Computed values

- Al₂Au [Fm3̄m, no. 225]: PBEsol + non-self-consistent spin-orbit coupling on rescaled r2SCAN geometries bulk electronic density of states at EF 0.302 states/(eV atom)